We ran GGA-PBEsol on the (10-10) surface of TiNbC2 (R-3m) (3.6 Å film) and found that its DOS within ~0.2 eV of E_F is 0.386 states/eV per atom.
We ran GGA-PBE on the (111) surface of Ti (Fm-3m) (9.5 Å film) and found that its DOS within ~0.2 eV of E_F is 2.014 states/eV per atom.
We ran optB88-vdW on the (001) surface of FeRu (Fd-3m) (3.7 Å film) (remark: not the ground state) and found that its DOS within ~0.2 eV of E_F is 1.453 states/eV per atom, its spin polarization near E_F is -3.38 % and its highest spin moment of any atom is 2.792 μ_B.
We ran LDA on a (010) film of TiGeSi (about 8 Å thick (on the ordered crystal's own axes), with C for the outermost Ge) and found that its DOS within ~0.2 eV of E_F is 0.525 states/eV per atom.
We ran GGA-PBEsol on the (001) surface of α-ZrSi (Pnma) (5.3 Å film) and found that its DOS within ~0.2 eV of E_F is 1.029 states/eV per atom.
When the (0001) surface of hcp Cu (P63/mmc) (10.3 Å film) is calculated with r²SCAN, the DOS within ~0.2 eV of E_F is 0.339 states/eV per atom.
We ran r²SCAN on Zr₂AlN₃(001) surface (I4/mmm) (13.3 Å slab) and found that its DOS within ~0.2 eV of E_F is 0.333 states/eV per atom.
We ran GGA-PBEsol on TaNb₃N₄(100) surface (Imm2) (4.4 Å slab) and found that its DOS within ~0.2 eV of E_F is 0.740 states/eV per atom.
When RuPdGeSi (P21) is calculated with LDA, the DOS within ~0.2 eV of E_F is 0.158 states/eV per atom.
We ran GGA-PBE on TiAl₄(001) surface (Immm) (14.0 Å slab) and found that its DOS within ~0.2 eV of E_F is 0.838 states/eV per atom.
When a sheet of NbSSe (R3m) (4 layers) is calculated with rev-vdW-DF2, the DOS within ~0.2 eV of E_F is 0.930 states/eV per atom.
We ran GGA-PBE on W₃Ge₂Si₄(100) surface (Fmm2) (6.9 Å slab) and found that its DOS within ~0.2 eV of E_F is 0.697 states/eV per atom.
When the (100) surface of Zr2N (P42/mnm) (8.1 Å film) is calculated with r²SCAN, the DOS within ~0.2 eV of E_F is 0.899 states/eV per atom.
We ran GGA-PBEsol on the (100) surface of WMoN2 (Imm2) (7.1 Å film) and found that its DOS within ~0.2 eV of E_F is 0.652 states/eV per atom.
We ran PW91 on zinc-blende InBi (remark: doubtful) and found that its DOS within ~0.2 eV of E_F is 0.100 states/eV per atom.
When TiMo (Cmmm) is calculated with GGA-PBE, the DOS within ~0.2 eV of E_F is 1.223 states/eV per atom and the mean carrier speed at the Fermi energy is 4.360 10⁵ m/s.
When omega-Zr(0001) surface (8.3 Å slab) is calculated with GGA-PBEsol, the DOS within ~0.2 eV of E_F is 1.467 states/eV per atom.
We ran GGA-PBEsol on a (100) film of YMnAl (film thickness ~10 Å, plane indexed on the ordered lattice) and found that its DOS within ~0.2 eV of E_F is 0.992 states/eV per atom, its spin polarization near E_F is -18.06 % and its highest spin moment of any atom is 2.670 μ_B.
We ran GGA-PBE on gamma-TiCu (P4/nmm) and found that its DOS within ~0.2 eV of E_F is 0.596 states/eV per atom and its mean carrier speed at the Fermi energy is 3.818 10⁵ m/s.
We ran GGA-PBE on dhcp Pd(101̄0) surface (P6₃/mmc) (4.7 Å slab) and found that its DOS within ~0.2 eV of E_F is 1.756 states/eV per atom.
When CoFe(010) surface (Cmmm) (4.0 Å slab) is calculated with GGA-PBEsol, the DOS within ~0.2 eV of E_F is 0.885 states/eV per atom, the spin polarization near E_F is -62.33 % and the highest spin moment of any atom is 2.798 μ_B.
We ran GGA-PBE on Fe₂Ni(101̄0) surface (P3̄m1) (7.0 Å slab) and found that its DOS within ~0.2 eV of E_F is 0.930 states/eV per atom, its spin polarization near E_F is -44.92 % and its highest spin moment of any atom is 2.789 μ_B.
When TiVC₂(110) surface (P4/mmm) (6.3 Å slab) is calculated with LDA, the DOS within ~0.2 eV of E_F is 0.272 states/eV per atom.
We ran WC on the (110) surface of TaC (F-43m) (10.2 Å film) and found that its DOS within ~0.2 eV of E_F is 0.405 states/eV per atom.
When Fe₃CoB₂(110) surface (Fmm2) (3.6 Å slab) is calculated with r²SCAN, the DOS within ~0.2 eV of E_F is 0.595 states/eV per atom, the spin polarization near E_F is -31.48 % and the highest spin moment of any atom is 2.790 μ_B.
When AuCu₅(001) surface (P2/m) (6.4 Å slab) is calculated with GGA-PBE, the DOS within ~0.2 eV of E_F is 0.389 states/eV per atom.
We ran PBE+D3(BJ) on a sheet of ZrTiSe₄ (P2/m) (4 layers thick) (remark: doubtful) and found that its DOS within ~0.2 eV of E_F is 0.189 states/eV per atom.
When PtNiZn₂(110) surface (Pmmm) (4.3 Å slab) is calculated with GGA-PBEsol (remark: doubtful), the DOS within ~0.2 eV of E_F is 0.443 states/eV per atom.
We ran GGA-PBE on Cu3Au-type LiAu₃ (remark: doubtful) and found that its DOS within ~0.2 eV of E_F is 0.250 states/eV per atom.
When NiAs-type VP is calculated with GGA-PBEsol, the DOS within ~0.2 eV of E_F is 0.608 states/eV per atom and the mean carrier speed at the Fermi energy is 2.484 10⁵ m/s.
We ran GGA-PBE on tetragonal MoGe₂(110) surface (11.8 Å slab) and found that its DOS within ~0.2 eV of E_F is 0.687 states/eV per atom.
We ran optB88-vdW on a (10-10) film of PtTe2 (about 14 Å thick, with Se for the outermost Te) and found that its DOS within ~0.2 eV of E_F is 0.407 states/eV per atom.